DFT results

compound, symmetry, system, method, calculated band gap [eV]
GaSb2P2As, P3m1, lattice fixed to that of GaAl2P2As, PBE, 0.0
ordered In2S2.5Se0.5, C2, at a pressure of 4 GPa, HSE06@PBE, 1.2